Simulation summary

[PBEsol] PbSnS2 (lead tin sulfide) (Amm2), (010) face, 10.3 Å film: surface energy = 0.44 J/m2
[revPBE] Hf4CN3 (R-3m), (11-20) face, 4.8 Å film (remark: doubtful: it includes the strain energy of another functional's geometry): surface energy = 3.02 J/m2
[EAM (force field)] tetrataenite (NiFe), (110) face, 5.2 Å film: surface energy = 1.90 J/m2
[rev-vdW-DF2] SnSiO4 (Cmmm), (010) face, 6.4 Å film (remark: doubtful: it includes the strain energy of another functional's geometry): surface energy = 1.21 J/m2
[MACE-MPA-0 (machine-learned potential)] beta-Ga2O3 (C2/m), (100) surface, 17.9 Å film: surface energy = 0.44 J/m2
[PET-OMat-S (machine-learned potential)] CdHgZn2S4 (P3m1), (11-20) surface, 10.0 Å film: surface energy = 0.23 J/m2
[PBEsol] zinc blende GaP, (110) face, 7.7 Å film: surface energy = 0.87 J/m2; vs experiment: surface energy 1.9 J/m² (zinc-blende, (110) face)
[r2SCAN+rVV10] ScCu3In2O6 (scandium copper indium oxide) (C2/m), (010) face, 9.8 Å film: surface energy = 1.24 J/m2
[PBEsol] Zr-Ta compound ZrTa (Cmmm), (010) face, 9.5 Å film: surface energy = 1.82 J/m2
[PBEsol] InAlN2 (indium aluminum nitride) (Pmn2_1), (100) face, 4.9 Å film: surface energy = 1.78 J/m2
[PET-MAD-S 1.6 (machine-learned potential)] ScInN2 (P4/mmm), (110) surface, 4.6 Å film: surface energy = 1.09 J/m2
[PBEsol] Ag (Fm-3m), (001) face, 6.2 Å film (remark: doubtful: it includes the strain energy of another functional's geometry): surface energy = 1.11 J/m2; vs experiment: Ag (Fm-3m): mean surface energy 1.14 J/m²